First-principles data

binary-encounter-Bethe (BEB) theory on Hartree-Fock orbitals with an ωB97M-V threshold predicts that gaseous YCl (name: yttrium monochloride) (remark: not checked against measurements; Hartree-Fock's electronic state may differ from DFT's) has a total EI cross section (50 eV) of 9.21 Å², a total EI cross section (70 eV) of 8.95 Å², a total EI cross section (100 eV) of 8.18 Å², a total EI cross section (200 eV) of 6.01 Å², a total EI cross section (500 eV) of 3.36 Å² and a total EI cross section (1000 eV) of 2.00 Å².
binary-encounter-Bethe (BEB) theory on Hartree-Fock orbitals with an ωB97M-V threshold gives gaseous AlEt2 (name: diethylaluminium) (remark: not checked against measurements) a total EI cross section (50 eV) of 14.6 Å², a total EI cross section (70 eV) of 15.0 Å², a total EI cross section (100 eV) of 14.3 Å², a total EI cross section (200 eV) of 10.9 Å², a total EI cross section (500 eV) of 6.23 Å² and a total EI cross section (1000 eV) of 3.74 Å².
binary-encounter-Bethe (BEB) theory on Hartree-Fock orbitals with an ωB97M-V threshold gives gaseous nacnac (name: the neutral radical of the N,N'-dimethyl-2,4-pentanediiminato ligand) (remark: not checked against measurements) a total EI cross section (50 eV) of 18.9 Å², a total EI cross section (70 eV) of 20.3 Å², a total EI cross section (100 eV) of 20.0 Å², a total EI cross section (200 eV) of 16.1 Å², a total EI cross section (500 eV) of 9.51 Å² and a total EI cross section (1000 eV) of 5.78 Å².
binary-encounter-Bethe (BEB) theory on Hartree-Fock orbitals with an ωB97M-V threshold predicts that gaseous GeMe(OMe)2 (name: dimethoxo(methyl)germanium) (remark: not checked against measurements) has a total EI cross section (50 eV) of 13.3 Å², a total EI cross section (70 eV) of 14.3 Å², a total EI cross section (100 eV) of 14.2 Å², a total EI cross section (200 eV) of 11.5 Å², a total EI cross section (500 eV) of 6.84 Å² and a total EI cross section (1000 eV) of 4.17 Å².
binary-encounter-Bethe (BEB) theory on Hartree-Fock orbitals with an ωB97M-V threshold predicts that gaseous CaMe (name: methylcalcium) (remark: not checked against measurements) has a total EI cross section (50 eV) of 8.92 Å², a total EI cross section (70 eV) of 8.40 Å², a total EI cross section (100 eV) of 7.46 Å², a total EI cross section (200 eV) of 5.25 Å², a total EI cross section (500 eV) of 2.83 Å² and a total EI cross section (1000 eV) of 1.66 Å².
binary-encounter-Bethe (BEB) theory on Hartree-Fock orbitals with an ωB97M-V threshold predicts that gaseous Nb(SH)4 (name: tetrakis(sulfanyl)niobium) (remark: not checked against measurements; Hartree-Fock's electronic state may differ from DFT's) has a total EI cross section (50 eV) of 19.4 Å², a total EI cross section (70 eV) of 19.7 Å², a total EI cross section (100 eV) of 18.6 Å², a total EI cross section (200 eV) of 14.1 Å², a total EI cross section (500 eV) of 7.95 Å² and a total EI cross section (1000 eV) of 4.75 Å².
binary-encounter-Bethe (BEB) theory on Hartree-Fock orbitals with an ωB97M-V threshold predicts that gaseous Ir(Me-amd)(CO)2 (name: dicarbonyl(N,N'-dimethylacetamidinato)iridium) (remark: not checked against measurements; Hartree-Fock's electronic state may differ from DFT's) has a total EI cross section (50 eV) of 22.4 Å², a total EI cross section (70 eV) of 24.3 Å², a total EI cross section (100 eV) of 24.2 Å², a total EI cross section (200 eV) of 19.9 Å², a total EI cross section (500 eV) of 12.0 Å² and a total EI cross section (1000 eV) of 7.39 Å².
binary-encounter-Bethe (BEB) theory on Hartree-Fock orbitals with an ωB97M-V threshold gives gaseous MoCpCl2 (name: dichloro(cyclopentadienyl)molybdenum) (remark: not checked against measurements; Hartree-Fock's electronic state may differ from DFT's) a total EI cross section (50 eV) of 19.7 Å², a total EI cross section (70 eV) of 20.8 Å², a total EI cross section (100 eV) of 20.2 Å², a total EI cross section (200 eV) of 16.0 Å², a total EI cross section (500 eV) of 9.36 Å² and a total EI cross section (1000 eV) of 5.67 Å².